We ran r2SCAN on a neutral Ga vacancy defect (VGa) in Ga2Cu2TeSe3 (C2) (μ_Ga at the Ga-rich limit) and found that its defect formation energy is 2.14 eV.
When the (001) HfNF surface (Pmmn) is calculated with HSE06, as a correction to r²SCAN+rVV10, the ionisation energy by HSE06 at the most stable face is 5.99 eV and the electron affinity by HSE06 is 2.52 eV.
When the (0001) Ta4Ni3Ba8O24 surface (R-3m) (without spin polarization) is calculated with r²SCAN+U, the ionization potential is 4.58 eV.
When Mg9W12O2H2S24IBr9Cl6 (P3) is calculated with r2SCAN, the volume is 22.4 Å³ per atom.